r2SCAN+rVV10 predicts that Rb2NaRuBr6 [I4/m, tetragonal] has a bulk modulus K of 24 GPa.
DFT (r2SCAN) gives Ba7Sr6Hg(O2)14 [P-1, triclinic] a bulk modulus K of 72 GPa.